DFT results

compound & case & method & remark & harmonic wavenumber [cm-1] \\
\hline
(101)-oriented alpha-cristobalite SiO$_2$ with 4.9 Q3 Si-OH surface sites per nm² & band of the torsion of OH bonded to Si (mixed with the bend of OH bonded to Hf; the higher in wavenumber of 2 such; one mode per cell) at the reacting site before the step O-Hf(C5H5)(OH)2* + H2O → O-Hf(OH)3* + CpH (earlier: HfCp(NMe2)3 binds at O-H and loses NMe2 as HNMe2, then H2O replaces the grafted group's NMe2 with OH, releasing HNMe2 (twice)), slab model with a cell area of 1.6 nm² & r2SCAN+rVV10 & such values missed their lab check in r2SCAN+rVV10 & 870 \\
β-Si3N4(0001) with 6.0 NH2 and 6.0 NH per nm² & band of the bend of NH bonded to Hf and N (mixed with the twist of NH2 bonded to Hf and N; one mode per cell) at the reacting site after the step N-HfCl3* + N2H4 → N-HfCl2(NHNH2)* + HCl (earlier: HfCl4 binds at N-H and loses Cl as HCl), 1.5 nm² cell & GGA-PBEsol & such values missed their lab check in r2SCAN+rVV10; the product may have lower forms & 1314 \\
hydroxylated m-HfO$_2$(-111) surface (OH coverage: 2.3 nm⁻² terminal, 2.3 nm⁻² bridging) & gain peak (mostly the wag of CH2 bonded to two C) in the infrared difference spectrum (after less before, reacting groups only, field normal to the surface, 20 cm-1 line width) of the step O-H* + Si(nPr)Cl3 → O-Si(nPr)Cl2* + HCl, slab model with a cell area of 1.3 nm² & r2SCAN+rVV10 & such values missed their lab check in r2SCAN+rVV10; the product may have lower forms & 1349 \\
bare (0001)-oriented Ru & band of the Mo-F stretch of F bonded to Mo and Ru (the higher in wavenumber of 2 such; one mode per cell) at the reacting site after the step MoF6 → MoF5* + F*, slab model with a cell area of 1.0 nm² & r2SCAN+rVV10 & such values missed their lab check in r2SCAN+rVV10; the product may have lower forms & 505 \\